Computed values

LDA gives Mo2CuNiAl8 (P4/mmm, #123) a density of states within about 0.4 eV of the Fermi level of 0.189 states/eV per atom.

PBE gives a neutral tantalum vacancy (V_{Ta}) in ordered Ta0.5Nb0.5N (P-3m1, #164) (32-atom simulation cell) a density of states within about 0.4 eV of the Fermi level of 0.241 states/eV per atom.

r2SCAN gives NbIrSi (Pnma, #62) a density of states within about 0.4 eV of the Fermi level of 0.335 states/eV per atom.

PBEsol predicts that a neutral C vacancy in CrMo3C2N2 (P-6m2) (32-atom cell) has a density of states within about 0.4 eV of the Fermi level of 0.464 states/eV per atom.

MS2 predicts that 4H-NbSe2 (P-6m2, #187) (remark: doubtful) has a density of states within about 0.4 eV of the Fermi level of 0.692 states/eV per atom.

PBE predicts that Mo2Si3C5 (R3m, #160) has a density of states within about 0.4 eV of the Fermi level of 0.351 states/eV per atom.

PBE predicts that a boron atom occupying a carbon lattice site (B_{C}) in GeSiCSn (P3m1, #156) (doped with 25% boron, biaxially strained by -3% in the ordered crystal's own (0001) plane) has a density of states within about 0.4 eV of the Fermi level of 0.103 states/eV per atom.

PBEsol gives a neutral copper vacancy (V_{Cu}) (site 2 of 4) in IrCu7 (P4/mmm, #123) (32-atom simulation cell) a density of states within about 0.4 eV of the Fermi level of 0.557 states/eV per atom.